Calculated properties

removal of one chlorine atom from an isolated WCl4Br molecule to leave WCl3Br by r2SCAN-D4//ωB97X-D3(BJ) (remark: not checked against measurements) => bond dissociation energy (BDE) at 0 K 2.90 eV
gas-phase dissociation Si(OMe)2 → Si(OMe) + OCH3 by PBE0-D3(BJ)//ωB97X-D3(BJ) (remark: not checked against measurements) => bond dissociation energy (BDE) at 0 K 4.53 eV